HSE06 predicts that KLaCl₄ (P4/mmm, no. 123) has an elastic constant C33 of 39.70 GPa, an elastic constant C44 of 8.72 GPa, a Poisson's ratio (Hill) of 0.291, a polycrystalline P-wave velocity of 3.982 km/s, a polycrystalline shear wave velocity of 2.160 km/s and an elastic-constant Debye temperature TD of 232.3 K. PBEsol predicts that MgIn₂Se₄ (I4̄, no. 82) has an elastic constant C33 of 43.61 GPa, an elastic constant C44 of 22.40 GPa, a Poisson's ratio (Hill) of 0.277, a polycrystalline P-wave velocity of 3.163 km/s, a polycrystalline shear wave velocity of 1.756 km/s and an elastic-constant Debye temperature TD of 192.1 K. BLYP gives NbIr2 (P6/mmm) (remark: doubtful) an elastic constant C33 of 390.6 GPa. r²SCAN gives LiIn2BiSe2 (I-4m2) an elastic constant C33 of 35.47 GPa, an elastic constant C44 of 20.04 GPa, a Poisson's ratio (Hill) of 0.303, a polycrystalline P-wave velocity of 3.114 km/s, a polycrystalline shear wave velocity of 1.656 km/s and an elastic-constant Debye temperature TD of 177.2 K. PBEsol predicts that Mo3Ga2 (P4/mbm) has an elastic constant C33 of 310.9 GPa, an elastic constant C44 of 147.7 GPa, a Poisson's ratio (Hill) of 0.303, a polycrystalline P-wave velocity of 6.085 km/s, a polycrystalline shear wave velocity of 3.236 km/s and an elastic-constant Debye temperature TD of 437.4 K. r²SCAN predicts that K₂ThF₆ (P6̄2m, no. 189) has an elastic constant C33 of 135.6 GPa, an elastic constant C44 of 17.58 GPa, a Poisson's ratio (Hill) of 0.308, a polycrystalline P-wave velocity of 3.997 km/s, a polycrystalline shear wave velocity of 2.106 km/s and an elastic-constant Debye temperature TD of 279.3 K. PBEsol predicts that PdPtAgZn (I4/mmm, no. 139) has an elastic constant C33 of 193.1 GPa, an elastic constant C44 of 90.08 GPa, a Poisson's ratio (Hill) of 0.375, a polycrystalline P-wave velocity of 4.238 km/s, a polycrystalline shear wave velocity of 1.895 km/s and an elastic-constant Debye temperature TD of 259.7 K. HSE06 gives PtNi₂Si₄ (R3̄m, no. 166) an elastic constant C33 of 393.6 GPa, an elastic constant C44 of 87.72 GPa, a Poisson's ratio (Hill) of 0.328, a polycrystalline P-wave velocity of 6.084 km/s, a polycrystalline shear wave velocity of 3.076 km/s and an elastic-constant Debye temperature TD of 431.4 K. r²SCAN gives Sr₄RhAg₃ (R3̄m, no. 166) an elastic constant C33 of 61.09 GPa, an elastic constant C44 of 16.43 GPa, a Poisson's ratio (Hill) of 0.310, a polycrystalline P-wave velocity of 3.135 km/s, a polycrystalline shear wave velocity of 1.645 km/s and an elastic-constant Debye temperature TD of 180.8 K. PBEsol gives Ti₅Ru₄Al (P4/mmm, no. 123) an elastic constant C33 of 259.6 GPa, an elastic constant C44 of 97.26 GPa, a Poisson's ratio (Hill) of 0.287, a polycrystalline P-wave velocity of 6.530 km/s, a polycrystalline shear wave velocity of 3.568 km/s and an elastic-constant Debye temperature TD of 486.7 K. HSE06 gives Zr₅Zn₄Al (P4/mmm, no. 123) (remark: doubtful: it relaxed to a cell whose proportions differ from the given one's by over 8%) an elastic constant C33 of 130.1 GPa, an elastic constant C44 of 79.95 GPa, a Poisson's ratio (Hill) of 0.323, a polycrystalline P-wave velocity of 5.056 km/s, a polycrystalline shear wave velocity of 2.583 km/s and an elastic-constant Debye temperature TD of 324.9 K. r²SCAN gives BaCe₄Y₄ (I4/mmm, no. 139) an elastic constant C33 of 42.96 GPa, an elastic constant C44 of 32.97 GPa, a Poisson's ratio (Hill) of 0.239, a polycrystalline P-wave velocity of 3.038 km/s, a polycrystalline shear wave velocity of 1.778 km/s and an elastic-constant Debye temperature TD of 183.8 K. r2SCAN+rVV10 predicts that RbInBiH (P3m1, no. 156) has an elastic constant C33 of 21.99 GPa, an elastic constant C44 of 14.80 GPa, a Poisson's ratio (Hill) of 0.239, a polycrystalline P-wave velocity of 2.691 km/s, a polycrystalline shear wave velocity of 1.575 km/s and an elastic-constant Debye temperature TD of 166.8 K. PBEsol gives NaSbSe₂ (R3̄m, no. 166) an elastic constant C33 of 53.55 GPa, an elastic constant C44 of 23.12 GPa, a Poisson's ratio (Hill) of 0.256, a polycrystalline P-wave velocity of 3.763 km/s, a polycrystalline shear wave velocity of 2.155 km/s and an elastic-constant Debye temperature TD of 242.6 K. r²SCAN predicts that VRh₇ (P6̄m2, no. 187) has an elastic constant C33 of 514.0 GPa, an elastic constant C44 of 87.80 GPa, a Poisson's ratio (Hill) of 0.311, a polycrystalline P-wave velocity of 6.120 km/s, a polycrystalline shear wave velocity of 3.203 km/s and an elastic-constant Debye temperature TD of 447.0 K. rev-vdW-DF2 predicts that 1T-PtS2 (P-3m1) has an elastic constant C33 of 27.76 GPa, an elastic constant C44 of 36.40 GPa and a Poisson's ratio (Hill) of 0.197. PBEsol gives MnPd₃ (P6₃/mmc, no. 194) an elastic constant C33 of 286.6 GPa, an elastic constant C44 of 42.90 GPa, a highest spin magnetic moment among all atomic sites of 3.956 μ_B, a Poisson's ratio (Hill) of 0.364, a polycrystalline P-wave velocity of 4.820 km/s and a polycrystalline shear wave velocity of 2.229 km/s. Experiment gives MnPd3 (long-period Cu3Au-type superlattice, I4/mmm) an ordered moment of 4.1 μB (powder, for Mn, neutron diffraction). GFN1-xTB (tight binding) predicts that W₃ZrS₇Te (P3m1, no. 156) (remark: doubtful: it relaxed to a cell whose proportions differ from the given one's by over 8%) has an elastic constant C33 of 97.37 GPa, an elastic constant C44 of 12.07 GPa and a Poisson's ratio (Hill) of 0.281. PBEsol predicts that Ba₃Mo₂O₉ (R3̄m, no. 166) has an elastic constant C33 of 166.2 GPa, an elastic constant C44 of 48.52 GPa, a Poisson's ratio (Hill) of 0.270, a polycrystalline P-wave velocity of 5.355 km/s, a polycrystalline shear wave velocity of 3.005 km/s and an elastic-constant Debye temperature TD of 415.5 K. PBEsol gives ScTi₂B₆ (P6/mmm, no. 191) an elastic constant C33 of 441.2 GPa, an elastic constant C44 of 250.9 GPa, a Poisson's ratio (Hill) of 0.113, a polycrystalline P-wave velocity of 11.60 km/s, a polycrystalline shear wave velocity of 7.663 km/s and an elastic-constant Debye temperature TD of 1209 K. r²SCAN predicts that Sc₄GaC₂Pb (P6̄m2, no. 187) has an elastic constant C33 of 203.6 GPa, an elastic constant C44 of 54.69 GPa, a Poisson's ratio (Hill) of 0.215, a polycrystalline P-wave velocity of 5.764 km/s, a polycrystalline shear wave velocity of 3.474 km/s and an elastic-constant Debye temperature TD of 436.4 K. r²SCAN predicts that TiTa₃Nb₂Ru₆ (P4mm, no. 99) has an elastic constant C33 of 347.2 GPa, an elastic constant C44 of 79.74 GPa, a Poisson's ratio (Hill) of 0.336, a polycrystalline P-wave velocity of 5.448 km/s, a polycrystalline shear wave velocity of 2.709 km/s and an elastic-constant Debye temperature TD of 362.2 K. PBEsol predicts that Cd₄Sn₂STe₅ (P3m1, no. 156) has an elastic constant C33 of 78.46 GPa, an elastic constant C44 of 26.19 GPa, a Poisson's ratio (Hill) of 0.325, a polycrystalline P-wave velocity of 3.506 km/s, a polycrystalline shear wave velocity of 1.786 km/s and an elastic-constant Debye temperature TD of 198.9 K. HSE06 predicts that Rb₂CaMgSb₂ (P4̄m2, no. 115) has an elastic constant C33 of 30.21 GPa, an elastic constant C44 of 8.74 GPa, a Poisson's ratio (Hill) of 0.254, a polycrystalline P-wave velocity of 3.222 km/s, a polycrystalline shear wave velocity of 1.851 km/s and an elastic-constant Debye temperature TD of 182.8 K. PBEsol predicts that Pb₄Mg₂Se₅Te (P3̄m1, no. 164) has an elastic constant C33 of 85.15 GPa, an elastic constant C44 of 41.34 GPa, a Poisson's ratio (Hill) of 0.272, a polycrystalline P-wave velocity of 3.588 km/s, a polycrystalline shear wave velocity of 2.007 km/s and an elastic-constant Debye temperature TD of 222.7 K. HSE06 predicts that LiZn₂AlSe₄ (I4̄, no. 82) has an elastic constant C33 of 74.14 GPa, an elastic constant C44 of 32.33 GPa, a Poisson's ratio (Hill) of 0.294, a polycrystalline P-wave velocity of 4.423 km/s, a polycrystalline shear wave velocity of 2.388 km/s and an elastic-constant Debye temperature TD of 279.2 K. HISS gives K₃MnCl₅ (I4/mcm, no. 140) an elastic constant C33 of 23.62 GPa, an elastic constant C44 of 9.57 GPa, a highest spin magnetic moment among all atomic sites of 4.497 μ_B, a Poisson's ratio (Hill) of 0.272, a polycrystalline P-wave velocity of 3.286 km/s and a polycrystalline shear wave velocity of 1.840 km/s. PBEsol predicts that CsLiInBi (R3m, no. 160) has an elastic constant C33 of 27.27 GPa, an elastic constant C44 of 11.27 GPa, a Poisson's ratio (Hill) of 0.251, a polycrystalline P-wave velocity of 2.414 km/s, a polycrystalline shear wave velocity of 1.391 km/s and an elastic-constant Debye temperature TD of 139.2 K. r²SCAN gives ScTiGeN (P3̄m1, no. 164) an elastic constant C33 of 278.4 GPa, an elastic constant C44 of 106.1 GPa, a Poisson's ratio (Hill) of 0.256, a polycrystalline P-wave velocity of 6.965 km/s, a polycrystalline shear wave velocity of 3.990 km/s and an elastic-constant Debye temperature TD of 547.5 K. rev-vdW-DF2 predicts that Zr3Te2 (I4/mmm) has an elastic constant C33 of 50.08 GPa, an elastic constant C44 of 29.37 GPa and a Poisson's ratio (Hill) of 0.205. BEEF-vdW predicts that KZnP (P6̄m2, no. 187) has an elastic constant C33 of 52.17 GPa, an elastic constant C44 of 14.07 GPa, a Poisson's ratio (Hill) of 0.218, a polycrystalline P-wave velocity of 4.877 km/s, a polycrystalline shear wave velocity of 2.928 km/s and an elastic-constant Debye temperature TD of 327.2 K. HSE06 gives KIrSe₂ (R3̄m, no. 166) (cell parameters taken from KIrS₂) an elastic constant C33 of 118.0 GPa, an elastic constant C44 of 56.96 GPa, a Poisson's ratio (Hill) of 0.322, a polycrystalline P-wave velocity of 4.655 km/s, a polycrystalline shear wave velocity of 2.384 km/s and an elastic-constant Debye temperature TD of 293.3 K.